Compound	Space group	Case	Method	DOS near E_F (about ±0.2 eV) [states/eV per atom]
GaAl3As4	P-3m1, No. 164	(11-20) face, 9.3 Å thick film	DFT-PBEsol	0.351